DFT results

| Compound | Symmetry | Method | net magnetization [μB/atom] |
|---|---|---|---|
| TiSn9O20 | Cmmm | r²SCAN | 0.0 |
| Cu2ZnGeSe2S2 | C2 | HSE06+D3 | 0.0 |